DFT results

We ran MACE-MPA-0 (machine-learned potential) on a silicon atom occupying a nitrogen lattice site ($\mathrm{Si_{N}}$) in CuNO$_3$ (R$\bar{3}$c, no. 167) (1 out of 8) and found that its ΔE$_{sub}$ is -6.7 eV.
We ran r²SCAN on Ba$_2$VO$_4$(001) (I4/mmm, no. 139) (film 6.6 angstroms in thickness) and found that its VBM depth below vacuum is 1.1 eV.
We ran r2SCAN+D3(BJ)-ATM on CaAu$_2$In$_2$(100) (I4/mmm, no. 139) (film 4.3 angstroms in thickness) and found that its computed electronic band gap is 0.0 eV.
When Ti$_6$InBi (Amm2, no. 38) is calculated with vdW-DF-cx, the density of states within about 0.4 eV of the Fermi energy is 1.311 states/eV per atom.
We ran SG4 on CaMg$_5$As$_4$(11$\bar{2}$0) (P$\bar{3}$m1, no. 164) (film 4.3 angstroms in thickness) (remark: doubtful: it includes the strain energy of another functional's geometry) and found that its surface energy is 0.8 J m-2.
We ran HSE on NiTeO$_4$ (Imma, no. 74) (remark: not the ground state) and found that its volume per atom is 13 Å^3/atom.
We ran r²SCAN on Ru6Ta5MoNi4 (Fmm2) and found that its density of states within about 0.4 eV of the Fermi energy is 0.970 states/eV per atom and its Ru$_3$Mo$_3$Ni$_2$–Ru$_3$Ta$_3$Ni$_2$ mixing energy (P4mm endmembers as reference) is -22.23 meV atom⁻¹.
When LaCuCoP$_2$(100) (I$\bar{4}$m2, no. 119) (film 5.9 angstroms in thickness) is calculated with HSEsol, the density of states within about 0.2 eV of the Fermi energy is 0.272 states/eV per atom, the near-E$_F$ spin polarization is -26.09 % and the largest local magnetic moment (spin contribution) is 1.784 Bohr magnetons.
When neutral antisite copper on the platinum sublattice ($\mathrm{Cu_{Pt}}$) (site 2 of 4) in Pt$_9$Cu$_2$In (P4/mmm, no. 123) (24 atoms per supercell, pure elements as reference) is calculated with vdW-DF3-opt1 (remark: doubtful: it includes the strain energy of another functional's geometry), the defect formation enthalpy ΔH$_f$ is 0.1 eV.
We ran v2-sregTM on IrCoNiAl$_3$ (Amm2, no. 38) and found that its density of states within about 0.2 eV of the Fermi energy is 0.302 states/eV per atom, its near-E$_F$ spin polarization is 35.31 % and its largest local magnetic moment (spin contribution) is 0.891 Bohr magnetons.
When CuNi$_2$In (Cmcm, no. 63) is calculated with r²SCAN, the density of states within about 0.4 eV of the Fermi energy is 0.535 states/eV per atom and the Cu$_3$In–Ni$_3$In mixing energy (P63/mmc endmembers as reference) is -21.40 meV atom⁻¹.
When a lead atom occupying a gallium lattice site ($\mathrm{Pb_{Ga}}$) (site 2 of 2) in Ag$_{12}$Ga$_3$Sn (P4/mmm, no. 123) (1 out of 6) is calculated with r2SCAN+SOC, the density of states within about 0.4 eV of the Fermi energy is 0.299 states/eV per atom.
When the (10-10) surface of Mg3Y3Cu2Ga (P-62m) (6.4 Å film) is calculated with HSE (remark: doubtful: it includes the strain energy of another functional's geometry), the surface energy is 1.2 J m-2.
We ran HSE06+D3 on a freestanding sheet of ordered Hf$_{0.5}$Zr$_{0.5}$Se$_{1.5}$Te$_{0.5}$ (C2/m, no. 12) (N = 3 layers) and found that its cleaving energy is 0.3 J m-2.
We ran HSE on a tellurium atom occupying a tantalum lattice site ($\mathrm{Te_{Ta}}$) in LaTaO$_4$ (Cmc2$_1$, no. 36) (12.5% Te doping) and found that its unit-cell parameter a is 3.907 Å, its b-axis length is 15.12 Å, its length of lattice vector c is 5.597 Å, its average distance from the dopant site to its 6 nearest neighbors is 2.048 Å and its relative change in volume per atom is 0.579 %.
We ran LDA on a carbon atom occupying a germanium lattice site ($\mathrm{C_{Ge}}$) (site 2 of 3) in Sn$_2$Ge$_3$Si$_7$ (Pm, no. 6) (1 out of 6) and found that its computed electronic gap between occupied and empty levels is 0.051 eV.